{"formula": "Ni7Au2", "sg": "P-31m, No. 162", "xc": "r2SCAN", "nearest neighbours (Ni–Ni) [Å]": 2.39, "nearest neighbours (Ni–Au) [Å]": 2.62}
{"formula": "CaPd2In4", "sg": "Pnma, No. 62", "xc": "r2SCAN", "nearest neighbours (Pd–In) [Å]": 2.75, "nearest neighbours (Ca–In) [Å]": 3.24}